Simulation summary

Calculations on wurtzite gallium antimonide (P6_3mc) with GGA-PBE yield a K_0 of 45 GPa. Experiment gives GaSb (F-43m) a bulk modulus of 56.43 GPa. Calculations on PbZnTe2 (I4/mcm) with PET-OMAD-S (machine-learned potential) (remark: doubtful) yield a volume per atom of 26.4 Å^3/atom.